We ran one-shot HSE06 on r2SCAN+rVV10 orbitals and geometries on a free-standing (100) film of 6 cation layers cut from polar orthorhombic (Pca21) ZrO2 (polar axis c, 1×2 cell, bare, doped with 1 Hf for Zr per 51 Å² cell, dopants in the second cation layer) (remark: not checked against measurements; the doped film is only metastable; the k-mesh can miss a band edge) and found that its vacuum level on the side nearer the dopants minus the valence band edge energy is 8.33 eV, its ionization energy at the surface far from the dopants is 8.34 eV, its electron affinity χ on the dopant side is 3.12 eV, its electron affinity Eea of the film face away from the dopants is 3.14 eV and its calculated electronic band gap (counting any surface states) is 5.20 eV.